DFT results

- orthorhombic Ni2Si(001)/cubic antiperovskite K3OI(100) interface: r2SCAN+rVV10 with HSE06 band edges (remark: this method failed a lab check: a barrier's change between two metals on one substrate) Schottky barrier to the conduction band -0.110 eV, Schottky barrier to the valence band 2.47 eV
- tetragonal PrOCl(001) on a tetragonal SnO2(110) substrate: r2SCAN+rVV10 ideal work of separation 0.580 J/m², minimum atom–atom distance between film and substrate 2.62 Å, interface dipole barrier -0.757 eV